Computed values

- Sr2HfGeO6 (space group Fm-3m, No. 225): PBE0@PBE calculated minimum direct band gap 6.679 eV
- Cd2Zn3S5 (space group R3m, No. 160), under biaxial strain of -2% in the (11-20) plane: mBJ average electron effective mass 0.27 m0